Computed values

| formula | space group | case | method | result |
|---|---|---|---|---|
| HfZnAl | Imma | - | r2SCAN meta-GGA | energy of formation -0.44 eV per atom |
| Fe4AlGe | C2/m | - | r2SCAN meta-GGA | net moment 1.67 μB per atom |
| K2GeSe4 | P2_1/c | - | r2SCAN+rVV10 | volume 29.7 Å³ per atom |
| Al2Sn(BO3)2F2 | I4_1/amd | - | HSE06 hybrid DFT | calculated least direct gap 5.35 eV; calculated band gap with spin-orbit coupling 5.31 eV; density 3.01 g/cm³; energy above competing phases -21 meV/atom |
| Mg2Pt3Si | R-3m | - | r2SCAN meta-GGA | volume 16.0 Å³ per atom |
| Föppl-structure lithium peroxide | - | - | r2SCAN meta-GGA | density-of-states mass of the electrons 1.37 mₑ; density-of-states mass of the holes 10.20 mₑ; electrons' least distance to the next band, among the states near their edge 2.23 eV; electron mass in the lightest direction 0.41 mₑ; electron mass in the heaviest direction 2.62 mₑ; distance from the electrons' edge to the other spin's 0.00 eV |
| PbPd8Se15O40 | P1 | no spin | HSE06+D3 | energy of formation -0.62 eV per atom |
| AgCuHgSnTe4 | I-4 | neutral Te vacancy | r2SCAN meta-GGA | change of the net moment by a vacancy 0.00 μB |
| Al2VO5 | Cmcm | double counting: following, bands: pbesol, kelvin: 600 | PBEsol+DMFT at 600 K | magnetic ions' share of the states at the poorer edge of the gap by DMFT, taken as 0 if there is no gap or a wide band sets it 82 % |
| (131) Sc6N5 surface | C2/m | - | DFT-LDA | work function 3.00 eV |
| beta-tungsten monoboride | - | - | r2SCAN with the RPA's correction | mean energy of a set of vacancies with the RPA's correction 0.47 eV |
| MnNi4Zn3 | R-3m | (01-18) surface, slab: large | RPBE | adsorption energy of H by RPBE -0.56 eV; adsorption energy of S by RPBE -2.03 eV; adsorption energy of H less that of S by RPBE 1.48 eV |